ε-Ti2N in P42/mnm, (101) surface, 5.1 Å film by r²SCAN -> γ_surf 2.6 J m⁻²
tetragonal NaBaAgSnSe4 in I-4, No. 82, (100) surface plane, 3.7 Å slab by r²SCAN -> γ_surf 0.3 J m⁻²
trigonal BaBi2O6 in P-31m, No. 162, (10-11) surface plane, 14.8 Å slab by LDA -> γ_surf 0.8 J m⁻²
La2ScGe2 in P4/mbm, (100) surface, 11.2 Å film by LDA (remark: doubtful: it includes the strain energy of another functional's geometry) -> γ_surf 1.4 J m⁻²
trigonal Pt2NiCu9 in P-3m1, No. 164, (0001) surface plane, 12.5 Å slab by r²SCAN+rVV10 -> γ_surf 1.9 J m⁻²
tetragonal ScZrInGa in P4mm, No. 99, (110) surface plane, 8.7 Å slab by WC (remark: doubtful: it includes the strain energy of another functional's geometry) -> γ_surf 1.3 J m⁻²
monoclinic CoNiInSb in P2_1, No. 4, (100) surface plane, 19.4 Å slab by PBEsol -> γ_surf 0.8 J m⁻²
AlB2-type MgB2 in P6/mmm, (10-11) surface, 8.5 Å film by PBEsol -> γ_surf 2.0 J m⁻²
NaMnSi2O6 pyroxene, (001) surface plane, 10.4 Å slab by r²SCAN+rVV10 -> γ_surf 1.5 J m⁻²
tetragonal Sr3BeN2O in P4/mmm, No. 123, (110) surface plane, 5.3 Å slab by HISS (remark: doubtful: it includes the strain energy of another functional's geometry) -> γ_surf 0.6 J m⁻²
tetragonal CaRu4Ge6 in I-42m, No. 121, (100) surface plane, 9.7 Å slab by vdW-DF3-opt1 (remark: doubtful: it includes the strain energy of another functional's geometry) -> γ_surf 2.0 J m⁻²
calcium metagermanate perovskite in Pnma, No. 62, (100) surface plane, 5.3 Å slab by r²SCAN+rVV10 -> γ_surf 1.3 J m⁻²
NiAgCu4 in P-3m1, (10-10) surface, 9.0 Å film by MACE-MPA-0 (machine-learned potential) -> γ_surf 1.2 J m⁻²
orthorhombic CsCNSe in Pnma, No. 62, (010) surface plane, 9.5 Å slab by HSE12 (remark: doubtful: it includes the strain energy of another functional's geometry) -> γ_surf 0.1 J m⁻²
Y4Ga2O in I4/mmm, (100) surface, 6.7 Å film by MACE-MPA-0 (machine-learned potential) -> γ_surf 0.9 J m⁻²
tetragonal YIn6 in P4/nbm, No. 125, (101) surface plane, 7.7 Å slab by PET-MAD-S 1.6 (machine-learned potential) -> γ_surf 0.5 J m⁻²
monoclinic lanthanum tantalate, (001) surface plane, 7.6 Å slab by PBEsol -> γ_surf 0.9 J m⁻²
Cs3Ag2Cl3Br2 in I4/mmm, (100) surface, 7.7 Å film by PBEsol -> γ_surf 0.2 J m⁻²
tetragonal Ag8As in I4/mmm, No. 139, (100) surface plane, 8.7 Å slab by PBEsol -> γ_surf 1.1 J m⁻²
rhombohedral Sn2Ge3SeTe4 in R3m, No. 160, (11-20) surface plane, 8.7 Å slab by SCAN+rVV10 (remark: doubtful: it includes the strain energy of another functional's geometry) -> γ_surf 0.4 J m⁻²
BaZrO3 in R-3c, (10-10) surface, 5.1 Å film by PET-OMAD-S (machine-learned potential) -> γ_surf 1.2 J m⁻²
orthorhombic CsBi2F7 in Cmmm, No. 65, (100) surface plane, 3.6 Å slab by r²SCAN+SOC (remark: doubtful: it includes the strain energy of another functional's geometry) -> γ_surf 0.3 J m⁻²
hexagonal La3IrNi2Sn3 in P-62m, No. 189, (10-10) surface plane, 6.4 Å slab by BEEF-vdW (remark: doubtful: it includes the strain energy of another functional's geometry) -> γ_surf 1.1 J m⁻²
tetragonal Cs2OsO2Cl4 in I4/mmm, No. 139, (100) surface plane, 7.2 Å slab by MACE-MPA-0 (machine-learned potential) -> γ_surf 0.1 J m⁻²